Calculated properties

amorphous Ga-Zn-O with Ga:Zn = 1:1, O atom (neighbours Ga at 1.84 Å (which has 4 O), Ga at 1.89 Å (4 O), Zn at 2.03 Å (4 O)), defect-free, quenched sample 8, 1 eV broadening, energy scale calibrated to ZnO's measured peak / r2SCAN with half a core hole (remark: such values missed their lab check; a learned potential made the glass) / O K-edge XANES onset energy at σ = 0.25 Mb: 532.65 eV / O K-edge XAS intensity-weighted average energy (IWAE, 528–548 eV): 538.97 eV / O K-edge XAS peak position (1st of 3 peaks): 534.9 eV / O K-edge absorption peak energy (2nd of 3 peaks): 538.2 eV / photon energy at the 3rd of 3 O K-edge absorption maxima: 542.0 eV
amorphous In-Ga-Zn oxide (In:Ga:Zn = 2:3:1), O atom (neighbours Ga at 1.94 Å (which has 5 O), Ga at 1.95 Å (5 O), Ga at 2.15 Å (5 O), In at 2.18 Å (5 O); 2.49 Å from the defect) at an O vacancy (charge 0; the missing O was bonded to 1 In and 2 Ga; nearest metals Ga at 1.5 Å, Ga at 1.5 Å, In at 2.3 Å, Ga at 2.7 Å and Ga at 3.5 Å), 1 eV broadening, energy scale calibrated to ZnO's measured peak / LAK with a full core hole on r2SCAN geometries (remark: such values missed their lab check; a learned potential made the glass) / O K-edge XANES onset energy at σ = 0.25 Mb: 532.25 eV / O K-edge XAS intensity-weighted average energy (IWAE, 528–548 eV): 538.88 eV / O K-edge XAS peak position (1st of 2 peaks): 535.0 eV / O K-edge absorption peak energy (2nd of 2 peaks): 540.8 eV
amorphous In-Zn-O with In:Zn = 1:2, O atom (neighbours Zn at 1.98 Å (which has 4 O), In at 2.10 Å (5 O), Zn at 2.12 Å (5 O), In at 2.23 Å (5 O)), defect-free, quenched sample 4, 1 eV broadening, energy scale calibrated to ZnO's measured peak / r2SCAN with a full core hole (remark: such values missed their lab check; a learned potential made the glass) / O K-edge XANES onset energy at σ = 0.25 Mb: 531.51 eV / O K-edge XAS intensity-weighted average energy (IWAE, 528–548 eV): 538.46 eV / O K-edge XAS peak position (1st of 4 peaks): 534.0 eV / O K-edge absorption peak energy (2nd of 4 peaks): 537.0 eV / photon energy at the 3rd of 4 O K-edge absorption maxima: 541.9 eV / E_peak (O K-edge XAS, peak 4 of 4): 544.8 eV
amorphous In-Ga-Zn oxide (In:Ga:Zn = 1:4:1), O atom (of a hydroxyl; neighbours Ga at 1.97 Å (which has 5 O), Ga at 2.03 Å (5 O); H at 0.976 Å; 0.98 Å from the defect) at interstitial H (charge +1; as a hydroxyl; nearest metals Ga at 2.5 Å, Ga at 2.5 Å, Ga at 2.7 Å, Ga at 2.7 Å and Ga at 2.8 Å), 1 eV broadening, energy scale calibrated to ZnO's measured peak / LAK with a full core hole on r2SCAN geometries (remark: such values missed their lab check; a learned potential made the glass) / O K-edge XANES onset energy at σ = 0.25 Mb: 533.98 eV / O K-edge XAS intensity-weighted average energy (IWAE, 528–548 eV): 539.75 eV / O K-edge XAS peak position (1st of 3 peaks): 536.0 eV / O K-edge absorption peak energy (2nd of 3 peaks): 538.4 eV / photon energy at the 3rd of 3 O K-edge absorption maxima: 543.7 eV
amorphous oxide with a metal composition of In:Ga:Zn = 3:1:2, O atom (neighbours Ga at 1.88 Å (which has 5 O), Zn at 2.07 Å (5 O), In at 2.08 Å (5 O), Zn at 2.27 Å (5 O); 3.16 Å from the defect) at an O vacancy (charge +2; the missing O was bonded to 3 In; nearest metals In at 2.5 Å, In at 2.6 Å, In at 3.0 Å, Zn at 3.2 Å and Zn at 3.4 Å), 1 eV broadening, energy scale calibrated to ZnO's measured peak / r2SCAN with half a core hole (remark: such values missed their lab check; a learned potential made the glass) / O K-edge XANES onset energy at σ = 0.25 Mb: 531.44 eV / O K-edge XAS intensity-weighted average energy (IWAE, 528–548 eV): 538.99 eV / O K-edge XAS peak position (1st of 3 peaks): 534.8 eV / O K-edge absorption peak energy (2nd of 3 peaks): 540.6 eV / photon energy at the 3rd of 3 O K-edge absorption maxima: 545.6 eV
amorphous In-Zn-O with In:Zn = 2:1, O atom (neighbours In at 2.04 Å (which has 5 O), In at 2.12 Å (6 O), In at 2.30 Å (6 O), In at 2.42 Å (6 O)), defect-free, quenched sample 2, 1 eV broadening, energy scale calibrated to ZnO's measured peak / r2SCAN with a full core hole (remark: such values missed their lab check; a learned potential made the glass) / O K-edge XANES onset energy at σ = 0.25 Mb: 531.45 eV / O K-edge XAS intensity-weighted average energy (IWAE, 528–548 eV): 538.29 eV / O K-edge XAS peak position (1st of 3 peaks): 533.1 eV / O K-edge absorption peak energy (2nd of 3 peaks): 536.8 eV / photon energy at the 3rd of 3 O K-edge absorption maxima: 539.0 eV
amorphous In-Ga-O with In:Ga = 3:1, O atom (of a hydroxyl; neighbours In at 2.16 Å (which has 5 O), In at 2.36 Å (7 O), In at 2.47 Å (6 O); H at 0.979 Å; 0.98 Å from the defect) at interstitial H (charge +1; as a hydroxyl; nearest metals In at 2.7 Å, In at 2.7 Å, In at 2.8 Å, In at 2.9 Å and In at 3.0 Å), 1 eV broadening, energy scale calibrated to ZnO's measured peak / r2SCAN with half a core hole (remark: such values missed their lab check; a learned potential made the glass; includes a lasting rearrangement of the glass) / O K-edge XANES onset energy at σ = 0.25 Mb: 533.34 eV / O K-edge XAS intensity-weighted average energy (IWAE, 528–548 eV): 539.66 eV / O K-edge XAS peak position (1st of 4 peaks): 535.0 eV / O K-edge absorption peak energy (2nd of 4 peaks): 538.0 eV / photon energy at the 3rd of 4 O K-edge absorption maxima: 539.7 eV / E_peak (O K-edge XAS, peak 4 of 4): 546.1 eV
amorphous Ga-Zn-O with Ga:Zn = 1:5, O atom (neighbours Zn at 1.87 Å (which has 4 O), Ga at 1.87 Å (3 O), Zn at 1.91 Å (4 O); 2.42 Å from the defect) at an O vacancy (charge 0; the missing O was bonded to 1 Ga and 3 Zn; nearest metals Ga at 1.5 Å, Zn at 1.6 Å, Zn at 2.7 Å, Zn at 2.8 Å and Zn at 3.1 Å), 1 eV broadening, energy scale calibrated to ZnO's measured peak / r2SCAN with half a core hole (remark: such values missed their lab check; a learned potential made the glass) / O K-edge XANES onset energy at σ = 0.25 Mb: 531.70 eV / O K-edge XAS intensity-weighted average energy (IWAE, 528–548 eV): 539.11 eV / O K-edge XAS peak position (1st of 3 peaks): 536.2 eV / O K-edge absorption peak energy (2nd of 3 peaks): 538.0 eV / photon energy at the 3rd of 3 O K-edge absorption maxima: 545.4 eV
amorphous-phase Ga₂O₃, O atom (neighbours Ga at 1.86 Å (which has 5 O), Ga at 1.92 Å (6 O), Ga at 1.95 Å (5 O)), defect-free, quenched sample 7, 1 eV broadening, energy scale calibrated to ZnO's measured peak / LAK with a full core hole on r2SCAN geometries (remark: such values missed their lab check; a learned potential made the glass) / O K-edge XANES onset energy at σ = 0.25 Mb: 532.46 eV / O K-edge XAS intensity-weighted average energy (IWAE, 528–548 eV): 539.32 eV / O K-edge XAS peak position (1st of 3 peaks): 534.4 eV / O K-edge absorption peak energy (2nd of 3 peaks): 539.3 eV / photon energy at the 3rd of 3 O K-edge absorption maxima: 542.8 eV
amorphous In-Zn-O with In:Zn = 1:1, O atom (neighbours In at 2.15 Å (which has 6 O), In at 2.15 Å (5 O), Zn at 2.19 Å (4 O), In at 2.20 Å (5 O)), defect-free, quenched sample 6, 1 eV broadening, energy scale calibrated to ZnO's measured peak / LAK with a full core hole on r2SCAN geometries (remark: such values missed their lab check; a learned potential made the glass) / O K-edge XANES onset energy at σ = 0.25 Mb: 530.94 eV / O K-edge XAS intensity-weighted average energy (IWAE, 528–548 eV): 538.08 eV / O K-edge XAS peak position (1st of 2 peaks): 533.0 eV / O K-edge absorption peak energy (2nd of 2 peaks): 538.3 eV
amorphous In-Ga-Zn oxide (In:Ga:Zn = 1:2:1), O atom (neighbours Ga at 1.85 Å (which has 4 O), Ga at 1.87 Å (4 O), Zn at 1.94 Å (3 O); 2.62 Å from the defect) at an O vacancy (charge 0; the missing O was bonded to 2 In, 1 Ga and 1 Zn; nearest metals Zn at 1.7 Å, In at 2.1 Å, In at 2.1 Å, Ga at 2.5 Å and In at 3.3 Å), 1 eV broadening, energy scale calibrated to ZnO's measured peak / LAK with a full core hole on r2SCAN geometries (remark: such values missed their lab check; a learned potential made the glass) / O K-edge XANES onset energy at σ = 0.25 Mb: 532.44 eV / O K-edge XAS intensity-weighted average energy (IWAE, 528–548 eV): 538.74 eV / O K-edge XAS peak position (1st of 4 peaks): 534.6 eV / O K-edge absorption peak energy (2nd of 4 peaks): 537.2 eV / photon energy at the 3rd of 4 O K-edge absorption maxima: 543.5 eV / E_peak (O K-edge XAS, peak 4 of 4): 546.3 eV
amorphous In-Ga-O with In:Ga = 1:2, O atom (neighbours Ga at 1.91 Å (which has 5 O), In at 2.14 Å (5 O), In at 2.16 Å (5 O)), defect-free, quenched sample 5, 1 eV broadening, energy scale calibrated to ZnO's measured peak / r2SCAN with a full core hole (remark: such values missed their lab check; a learned potential made the glass) / O K-edge XANES onset energy at σ = 0.25 Mb: 531.60 eV / O K-edge XAS intensity-weighted average energy (IWAE, 528–548 eV): 538.23 eV / O K-edge XAS peak position (1st of 2 peaks): 533.2 eV / O K-edge absorption peak energy (2nd of 2 peaks): 536.0 eV